Simulation summary

Task: estimate the rev-vdW-DF2 result for a nanosheet of PtS2 [#166] (2-layer stack).
Answer: EA 4.9 eV

Task: estimate the r²SCAN+SOC result for the (010) surface of Li2UBr6 [C2/m] (11.7 Å film).
Answer: EA 5.0 eV

Task: estimate the r²SCAN result for ordered PbS0.75Se0.25 (001) [#59] (16.8 Å thin film).
Answer: EA 3.6 eV

Task: estimate the r²SCAN result for CaZnSn (110) [#216] (7.0 Å thin film).
Answer: EA 3.7 eV

Q: What does HSE06 give for the (100) surface of Sr2HfS4 [Pbam] (7.3 Å film)?
A: The EA is 3.2 eV.

Task: estimate the PBEsol+D3(BJ) result for AgCd2GaSe4 (010) [#8] (6.3 Å thin film).
Answer: EA 4.0 eV

Task: estimate the HISS result for the (110) surface of rutile MoO2 [P42/mnm] (3.5 Å film) (remark: doubtful).
Answer: EA 5.6 eV

Task: estimate the PBEsol result for YSbS3 (010) [#11] (12.2 Å thin film).
Answer: EA 3.7 eV

Q: What does HLE17 give for RbKCdO2 (110) [#107] (11.3 Å thin film)?
A: The EA is 2.6 eV.

Q: What does HSE12s give for a nanosheet of GeI2 [#164] (4-layer stack)?
A: The EA is 3.6 eV.

Task: estimate the r²SCAN+D3(BJ) result for a nanosheet of Sb2S2Te [#160] (2-layer stack) (remark: doubtful).
Answer: EA 4.0 eV

Q: What does r²SCAN+D4 give for the (11-20) surface of Ga2AlBAs4 [R3m] (3.9 Å film)?
A: The EA is 3.7 eV.

Task: estimate the HSE06+D3 result for a nanosheet of As2S2Se [#14] (2-layer stack).
Answer: EA 3.6 eV

Q: What does HSE12s give for K2HSBr (010) [#11] (14.4 Å thin film)?
A: The EA is 1.5 eV.

Task: estimate the HSE12s result for Ba2SiO4 (010) [#11] (14.2 Å thin film).
Answer: EA 1.5 eV

Task: estimate the HSE03 result for AlNbO4 (001) [#13] (4.9 Å thin film).
Answer: EA 3.8 eV